Calculated properties

Compound & Space group & Case & Method & Result \\
\hline
SrCaCu2Si2 & P4mm & on the lattice of SrCaIr2Si2 & PBEsol & calculated electronic band gap 0.00 eV \\
orthorhombic ordered MoAs0.5P0.5 & Imm2 & at the lattice parameters of Ta2AsP & LAK & DOS within ~0.2 eV of E_F 0.660 states/eV per atom; mean carrier speed at the Fermi energy 3.512 10⁵ m/s \\